DFT results

| Compound | Space group | System | Theory | Result |
|---|---|---|---|---|
| CsSe3 | P-1 | +2.4% uniaxial strain along [001] | LDA | calculated band gap 0.90 eV |
| Fr2NiF6 | Fm-3m | - | r²SCAN | volume 20.7 Å³ per atom |